First-principles data

Crystal, Symmetry, Case, Theory, Result, lab value
tetragonal TaRhCo2, P4/mmm, -, GGA-PBE, elastic constant C13 176.8 GPa; elastic constant C33 372.3 GPa; elastic constant C44 177.2 GPa; Poisson's ratio (Hill average) 0.265; longitudinal speed of sound in a polycrystal 5.838 km/s; transverse speed of sound in a polycrystal 3.299 km/s, -
trigonal HfMoSi, P3m1, -, GGA-PBEsol, elastic constant C13 136.3 GPa; elastic constant C33 246.2 GPa; elastic constant C44 80.06 GPa; Drude plasma energy (mean over directions) 4.246 eV; Drude plasma energy (in the basal plane) 4.550 eV; Drude plasma energy (along c) 3.561 eV, -
InAuPdSn, P3m1, -, GGA-PBEsol, elastic constant C13 85.88 GPa; elastic constant C33 178.9 GPa; elastic constant C44 45.81 GPa; Drude plasma energy (mean over directions) 7.158 eV; Drude plasma energy (in the basal plane) 7.821 eV; Drude plasma energy (along c) 5.601 eV, -
gamma TiAl, -, at 4 GPa, GGA-PBEsol, elastic constant C13 106.6 GPa; elastic constant C33 189.5 GPa; elastic constant C44 131.7 GPa; Poisson's ratio (Hill average) 0.267; longitudinal speed of sound in a polycrystal 7.611 km/s; transverse speed of sound in a polycrystal 4.293 km/s, "TiAl (γ, P4/mmm) at ambient pressure: Poisson's ratio 0.238"
alpha-Pt2Si, -, at 2.5 GPa, GGA-PBEsol, elastic constant C13 205.6 GPa; elastic constant C33 271.8 GPa; elastic constant C44 67.68 GPa; Poisson's ratio (Hill average) 0.367; longitudinal speed of sound in a polycrystal 4.699 km/s; transverse speed of sound in a polycrystal 2.153 km/s, -
trigonal TaNbC, P3m1, -, GGA-PBEsol, "elastic constant C13 138.9 GPa; elastic constant C33 481.8 GPa; elastic constant C44 103.7 GPa; Drude plasma energy (mean over directions) 3.000 eV; Drude plasma energy (in the basal plane) 2.905 eV; resistivity times mean free path, ρλ (mean over directions) 26.92 10⁻¹⁶ Ω m²", -
trigonal Ir2RhAg, P3m1, -, r²SCAN, elastic constant C13 135.0 GPa; elastic constant C33 384.0 GPa; elastic constant C44 55.67 GPa; Drude plasma energy (mean over directions) 7.176 eV; Drude plasma energy (in the basal plane) 7.805 eV; Drude plasma energy (along c) 5.712 eV, -
WGeC2, P3m1, -, GGA-PBEsol, elastic constant C13 113.7 GPa; elastic constant C33 451.5 GPa; elastic constant C44 62.12 GPa; Drude plasma energy (mean over directions) 3.913 eV; Drude plasma energy (in the basal plane) 3.800 eV; Drude plasma energy (along c) 4.130 eV, -
TaWC, P3m1, -, r²SCAN, elastic constant C13 193.8 GPa; elastic constant C33 551.8 GPa; elastic constant C44 161.2 GPa; Drude plasma energy (mean over directions) 5.836 eV; Drude plasma energy (in the basal plane) 5.607 eV; Drude plasma energy (along c) 6.268 eV, -
tetragonal ordered YSc0.5In0.5N2, P4mm, -, GGA-PBEsol, elastic constant C13 113.7 GPa; elastic constant C33 301.1 GPa; elastic constant C44 62.30 GPa; Poisson's ratio (Hill average) 0.283; longitudinal speed of sound in a polycrystal 6.892 km/s; transverse speed of sound in a polycrystal 3.789 km/s, -
trigonal TaVN, P3m1, -, r²SCAN, elastic constant C13 185.3 GPa; elastic constant C33 450.8 GPa; elastic constant C44 107.2 GPa; Drude plasma energy (mean over directions) 5.253 eV; Drude plasma energy (in the basal plane) 5.055 eV; Drude plasma energy (along c) 5.628 eV, -
rhombohedral NaNCO, R3m, -, GGA-PBEsol, elastic constant C13 20.67 GPa; elastic constant C33 94.13 GPa; elastic constant C44 0.53 GPa; Poisson's ratio (Hill average) 0.406, -
VNbCS, R3m, -, GGA-PBEsol, elastic constant C13 148.4 GPa; elastic constant C33 339.3 GPa; elastic constant C44 98.40 GPa; Drude plasma energy (mean over directions) 4.038 eV; Drude plasma energy (in the basal plane) 4.607 eV; Drude plasma energy (along c) 2.543 eV, -
tetragonal GaB2N2P, I-4m2, (001)-plane biaxial strain: +2.4%, GGA-PBEsol, "elastic constant C13 121.9 GPa; elastic constant C33 363.6 GPa; elastic constant C44 174.6 GPa; energy relative to the unstrained cell 12.87 meV/atom; mean in-plane stress, positive in tension 8.787 GPa; Poisson's ratio (Hill average) 0.183", -
tetragonal TiAgAl, I4mm, -, r²SCAN, elastic constant C13 91.09 GPa; elastic constant C33 160.6 GPa; elastic constant C44 84.10 GPa; Drude plasma energy (mean over directions) 3.822 eV; Drude plasma energy (in the basal plane) 3.989 eV; Drude plasma energy (along c) 3.463 eV, -
trigonal ZrWN, P3m1, -, GGA-PBEsol, elastic constant C13 178.8 GPa; elastic constant C33 439.6 GPa; elastic constant C44 109.4 GPa; Drude plasma energy (mean over directions) 4.979 eV; Drude plasma energy (in the basal plane) 4.792 eV; Drude plasma energy (along c) 5.334 eV, -